DFT results

With DFT (r2SCAN), we obtain for tetragonal Ge1 Zr2 (I4/mmm, #139) an ε″ (interband, 3 eV) of 15 and an ε″ (interband, 5 eV) of 9.5.